DFT results

| Compound | Symmetry | Case | Theory | Remark | ⁴⁷Ti Fermi contact term a_iso [MHz] | A_dip(⁴⁷Ti) (A∥ = A_iso + 2A_dip) [MHz] |
|---|---|---|---|---|---|---|
| rutile TiO₂ | #136 | Cu substitutional on Ti, charge +2, spin 5/2, about C1 symmetry, nucleus: Ti with 6 O at 1.82 to 2.13 Å, 3.19 Å from the atom with the most spin | r2SCAN on HSE06 geometries | hardly checked against measurements for such a metal; a lower, rearranged state exists; in a test radical the isotropic part was over 25% off the all-electron value | 2.06 | -0.04 |